Calculated properties

monoclinic Na<sub>2</sub>YBiTe<sub>4</sub> (#10), +2% (100) biaxial strain, out-of-plane dimension fixed | GW (G₀W₀@r2SCAN) | calculated VBM–CBM gap: 2.0 eV
K2TlPO4 (Imm2) | MACE-MPA-0 (machine-learned potential) (remark: without LO-TO splitting) | maximum zone-center phonon frequency (no LO-TO splitting): 949 cm^-1
triclinic TaNbTiSnS<sub>8</sub> (#2) | rev-vdW-DF2 | V/N: 21 Å³/atom
tetragonal LiCuGa<sub>2</sub>Se<sub>4</sub> (#82) | r2SCAN+D4 | hole conductivity effective mass (directional harmonic mean): 0.467 m₀
tetragonal Ru<sub>3</sub>Ga (#139) | MACE-MPA-0 (machine-learned potential) | bulk modulus K: 230 GPa
tetragonal AgTlSiSe<sub>4</sub> (#82) | RS-DDH | calculated VBM–CBM gap: 1.3 eV
tetragonal SrYGa (#139) | PBEsol | density of electronic states g(E) within roughly 0.2 eV on either side of the Fermi level: 0.411 states/eV per atom | polycrystalline shear modulus in the Voigt-Reuss-Hill approximation: 21.09 GPa | E<sub>VRH</sub>: 52.65 GPa | C11: 69.89 GPa | C12: 4.85 GPa | C13: 24.79 GPa
orthorhombic Ga<sub>2</sub>AlAs<sub>3</sub> (#36) | PBEsol+D3 | CBM effective mass: 0.07 m₀